Calculated properties

free-standing (10-10) film of 4 cation layers cut from hexagonal (P-3m1) La2O3, indexed on a 3.9 × 3.9 × 6.1 Å cell, 2×1 cell, with 2 H2O taken up on each face per 48 Å² cell by one-shot HSE06 on r2SCAN+rVV10 orbitals and geometries (remark: not checked against measurements; the bare film is only metastable; sensitive to the arrangement of H) → ionisation energy change ΔIE from the bare film (bulk band-edge reference, two-face average) -0.09 eV
hydrolytic cleavage of the gallium–arsenic bond of the GaAs model compound Ga(OH)2(H2O)-AsH2 by H3O⁺ in aqueous acid, 2 further explicit waters, etchant at 1 mol/L, hydrolysis by ωB97M-V/SMD//B3LYP-D4 (remark: this method missed its lab check; includes the metal's uptake of water; the metal may hold too few waters) → relative Gibbs free energy of the intermediate at 25 °C (bond not yet cleaved, nothing new on the metal centre apart from water, separated reactants = 0) 6.2 kJ/mol, product-complex free energy at 25 °C, referenced to the free reactants -9.6 kJ/mol
amorphous oxide with a metal composition of In:Ga:Zn = 10:1:1, In atom (bonded to 5 O; 3.01 Å from the defect) at an O vacancy holding one H (charge -1; as H on metal; the missing O was bonded to 3 In and 1 Ga; nearest metals In at 1.8 Å, Ga at 1.9 Å, In at 2.4 Å, In at 2.8 Å and In at 3.4 Å) by HSE06 on r2SCAN geometries (remark: such values missed their lab check, which had only other elements; a learned potential made the glass; it may ionize in a larger cell; metals trap two of the electrons, and in HSE06 such forms are almost never as stable as charge +1) → ¹¹⁵In NQCC (C_Q) -174 MHz
2H-aluminum nitride, (Hf_Al–Y_Al) defect complex, charge -1, spin 1, about Cs symmetry, nucleus: Al with 4 N at 1.86 to 1.93 Å, 3.05 Å from the atom with the most spin by r2SCAN on HSE06 geometries → e²qQ/h of ²⁷Al -3.04 MHz, Voronoi spin population of the atom 0.014 electrons